Computed values

According to DFT-PBE, tetragonal Ba$_2$InVO$_6$ in #123 has a formation energy from the elements of -2.32 eV/atom.

At the SevenNet-l3i5 (machine-learned potential) level, monoclinic Ga$_2$Al$_2$GeO$_8$ in #8 ((001) biaxial strain, ε = -0.8%) shows a mean atomic volume of 10.7 Å³ per atom.

According to hybrid DFT (HSE06), a sheet of Cd2SSe has a calculated minimum vertical band gap of 1.438 eV.

At the GLLB-SC level, LiNbO3-type ZnGeO$_3$ in #161 ((10$\bar{1}$0) biaxial strain, ε = -1%) shows a calculated minimum vertical band gap of 3.062 eV.